Calculated properties

According to DFT-PBE, PtPdAl2 in P4/mmm has a calculated VBM–CBM gap of 0.0 eV.
At the DFT-PBE level, a Sn substitutional on As (Sn_As) (3-fold site) in ReFeAs in P-62m (1-in-9 replacement) shows a lattice parameter a of 5.963 Å, a cell parameter along the c axis of 3.936 Å, an average bond length at the dopant site (3 nearest neighbors) of 2.417 Å and a per-atom volume change ΔV/V_0 of 2.103 %.